Calculated properties

CH2C(O)O + O → CHC(O)O + OH reaction with all species adsorbed on Mo(321)
functional: r2SCAN+rVV10//rev-vdW-DF2
remark: the same calculation in rev-vdW-DF2 missed its lab check
Ea relative to separately adsorbed reactants: 1.31 eV